{"compound": "lithium strontium orthosilicate (Li2SrSiO4)", "space_group": "#152", "method": "derived from AMSET without the carriers' screening of phonons (r2SCAN's bands fitted to HSE06's, with spin-orbit coupling), and from the phonons' Boltzmann equation (r2SCAN)", "figure of merit zT at 900 K and optimal hole doping, with κl scaled from its 300 K value": 0.0445}
{"compound": "MgCdZn2Te4 (magnesium cadmium zinc telluride)", "space_group": "#121", "method": "derived from AMSET without the carriers' screening of phonons (r2SCAN's bands fitted to HSE06's, with spin-orbit coupling), and from the phonons' Boltzmann equation (r2SCAN+rVV10)", "figure of merit zT at 900 K and optimal hole doping, with κl scaled from its 300 K value": 0.579}
{"compound": "ZnLuPO", "space_group": "#166", "method": "derived from AMSET without the carriers' screening of phonons (r2SCAN's bands fitted to HSE06's, with spin-orbit coupling), and from the phonons' Boltzmann equation (r2SCAN)", "figure of merit zT at 900 K and optimal hole doping, with κl scaled from its 300 K value": 0.426}
{"compound": "Al2BeSiN4", "space_group": "#7", "system": "temperature: 900, bands: hse06, carriers: holes, doping: 19", "method": "derived from AMSET without the carriers' screening of phonons (r2SCAN's bands fitted to HSE06's, with spin-orbit coupling), and from the phonons' Boltzmann equation (r2SCAN+rVV10)", "figure of merit zT at 900 K and optimal hole doping, with κl scaled from its 300 K value": 0.0221}
{"compound": "wurtzite-derived MoZn3N4", "method": "derived from AMSET without the carriers' screening of phonons (r2SCAN's bands fitted to HSE06's, with spin-orbit coupling), and from the phonons' Boltzmann equation (r2SCAN)", "figure of merit zT at 900 K and optimal hole doping, with κl scaled from its 300 K value": 0.036}
{"compound": "Sr2SbBr", "space_group": "#166", "method": "derived from AMSET without the carriers' screening of phonons (r2SCAN's bands fitted to HSE06's, with spin-orbit coupling), and from the phonons' Boltzmann equation (r2SCAN+rVV10)", "figure of merit zT at 900 K and optimal hole doping, with κl scaled from its 300 K value": 0.399}
{"compound": "Ga4SnSe7 (gallium tin selenide)", "space_group": "#7", "method": "derived from AMSET without the carriers' screening of phonons (r2SCAN's bands fitted to HSE06's, with spin-orbit coupling), and from the phonons' Boltzmann equation (r2SCAN+rVV10)", "figure of merit zT at 900 K and optimal hole doping, with κl scaled from its 300 K value": 0.395}
{"compound": "ordered Mg0.5Zn0.5S", "space_group": "#115", "method": "derived from AMSET without the carriers' screening of phonons (r2SCAN's bands fitted to HSE06's, with spin-orbit coupling), and from the phonons' Boltzmann equation (r2SCAN+rVV10)", "figure of merit zT at 900 K and optimal hole doping, with κl scaled from its 300 K value": 0.238}
{"compound": "MgNa2SiO4", "space_group": "#7", "method": "derived from AMSET without the carriers' screening of phonons (r2SCAN's bands fitted to HSE06's, with spin-orbit coupling), and from the phonons' Boltzmann equation (r2SCAN)", "figure of merit zT at 900 K and optimal hole doping, with κl scaled from its 300 K value": 0.0187}
{"compound": "TeSe3O", "space_group": "P1", "method": "derived from AMSET without the carriers' screening of phonons (r2SCAN's bands fitted to HSE06's, with spin-orbit coupling), and from the phonons' Boltzmann equation (r2SCAN+rVV10)", "figure of merit zT at 900 K and optimal hole doping, with κl scaled from its 300 K value": 0.7}
{"compound": "Cu2MgSiSe4", "space_group": "Pmn21", "method": "derived from AMSET without the carriers' screening of phonons (r2SCAN's bands fitted to HSE06's, with spin-orbit coupling), and from the phonons' Boltzmann equation (r2SCAN)", "figure of merit zT at 900 K and optimal hole doping, with κl scaled from its 300 K value": 0.63}
{"compound": "Mg3K2SiP4", "space_group": "#72", "system": "temperature: 300", "method": "derived from AMSET without the carriers' screening of phonons (r2SCAN's bands fitted to HSE06's, with spin-orbit coupling), and from the phonons' Boltzmann equation (r2SCAN)", "figure of merit zT at 900 K and optimal hole doping, with κl scaled from its 300 K value": 0.437}
{"compound": "ordered Mg0.8Zn0.2Se", "space_group": "#36", "system": "temperature: 900, bands: hse06, carriers: holes, doping: 19", "method": "derived from AMSET without the carriers' screening of phonons (r2SCAN's bands fitted to HSE06's, with spin-orbit coupling), and from the phonons' Boltzmann equation (r2SCAN+rVV10)", "figure of merit zT at 900 K and optimal hole doping, with κl scaled from its 300 K value": 0.121}
{"compound": "ordered Mg0.2Zn0.8Te", "space_group": "#156", "method": "derived from AMSET without the carriers' screening of phonons (r2SCAN's bands fitted to HSE06's, with spin-orbit coupling), and from the phonons' Boltzmann equation (r2SCAN)", "figure of merit zT at 900 K and optimal hole doping, with κl scaled from its 300 K value": 0.277}
{"compound": "HgIn4P4S", "space_group": "I-4", "system": "temperature: 900, bands: hse06, carriers: holes, doping: 19", "method": "derived from AMSET without the carriers' screening of phonons (r2SCAN's bands fitted to HSE06's, with spin-orbit coupling), and from the phonons' Boltzmann equation (r2SCAN)", "figure of merit zT at 900 K and optimal hole doping, with κl scaled from its 300 K value": 1.217}
{"compound": "rhombohedral aluminum carbide", "space_group": "#166", "method": "derived from AMSET without the carriers' screening of phonons (r2SCAN's bands fitted to HSE06's, with spin-orbit coupling), and from the phonons' Boltzmann equation (r2SCAN+rVV10)", "figure of merit zT at 900 K and optimal hole doping, with κl scaled from its 300 K value": 0.12}
{"compound": "Zn5Te4S", "space_group": "Imm2", "method": "derived from AMSET without the carriers' screening of phonons (r2SCAN's bands fitted to HSE06's, with spin-orbit coupling), and from the phonons' Boltzmann equation (r2SCAN+rVV10)", "figure of merit zT at 900 K and optimal hole doping, with κl scaled from its 300 K value": 0.284}
{"compound": "SnMg2SiP4", "space_group": "#82", "method": "derived from AMSET without the carriers' screening of phonons (r2SCAN's bands fitted to HSE06's, with spin-orbit coupling), and from the phonons' Boltzmann equation (r2SCAN)", "figure of merit zT at 900 K and optimal hole doping, with κl scaled from its 300 K value": 0.357}
{"compound": "Mg2VN3 (magnesium vanadium nitride)", "space_group": "#36", "method": "derived from AMSET without the carriers' screening of phonons (r2SCAN's bands fitted to HSE06's, with spin-orbit coupling), and from the phonons' Boltzmann equation (r2SCAN+rVV10)", "figure of merit zT at 900 K and optimal hole doping, with κl scaled from its 300 K value": 0.067}
{"compound": "BiBa3BO3", "space_group": "#194", "method": "derived from AMSET without the carriers' screening of phonons (r2SCAN's bands fitted to HSE06's, with spin-orbit coupling), and from the phonons' Boltzmann equation (r2SCAN+rVV10)", "figure of merit zT at 900 K and optimal hole doping, with κl scaled from its 300 K value": 0.462}
{"compound": "Zn2BaSi2O7", "space_group": "#63", "method": "derived from AMSET without the carriers' screening of phonons (r2SCAN's bands fitted to HSE06's, with spin-orbit coupling), and from the phonons' Boltzmann equation (r2SCAN)", "figure of merit zT at 900 K and optimal hole doping, with κl scaled from its 300 K value": 0.0462}
{"compound": "Na2MgGeO4", "space_group": "Pc", "method": "derived from AMSET without the carriers' screening of phonons (r2SCAN's bands fitted to HSE06's, with spin-orbit coupling), and from the phonons' Boltzmann equation (r2SCAN)", "figure of merit zT at 900 K and optimal hole doping, with κl scaled from its 300 K value": 0.0186}
{"compound": "Ba2SbBr", "space_group": "#166", "method": "derived from AMSET without the carriers' screening of phonons (r2SCAN's bands fitted to HSE06's, with spin-orbit coupling), and from the phonons' Boltzmann equation (r2SCAN+rVV10)", "figure of merit zT at 900 K and optimal hole doping, with κl scaled from its 300 K value": 0.278}
{"compound": "MgAg2SiTe4", "space_group": "#82", "system": "temperature: 300", "method": "derived from AMSET without the carriers' screening of phonons (r2SCAN's bands fitted to HSE06's, with spin-orbit coupling), and from the phonons' Boltzmann equation (r2SCAN)", "figure of merit zT at 900 K and optimal hole doping, with κl scaled from its 300 K value": 1.991}
{"compound": "Ca3CdO4", "space_group": "Pmmn", "method": "derived from AMSET without the carriers' screening of phonons (r2SCAN's bands fitted to HSE06's, with spin-orbit coupling), and from the phonons' Boltzmann equation (r2SCAN)", "figure of merit zT at 900 K and optimal hole doping, with κl scaled from its 300 K value": 0.117}
{"compound": "In2TeSe2", "space_group": "#109", "method": "derived from AMSET without the carriers' screening of phonons (r2SCAN's bands fitted to HSE06's, with spin-orbit coupling), and from the phonons' Boltzmann equation (r2SCAN+rVV10)", "figure of merit zT at 900 K and optimal hole doping, with κl scaled from its 300 K value": 0.387}
{"compound": "CdZn2Te3 (cadmium zinc telluride)", "space_group": "#44", "system": "temperature: 300", "method": "derived from AMSET without the carriers' screening of phonons (r2SCAN's bands fitted to HSE06's, with spin-orbit coupling), and from the phonons' Boltzmann equation (r2SCAN+rVV10)", "figure of merit zT at 900 K and optimal hole doping, with κl scaled from its 300 K value": 0.571}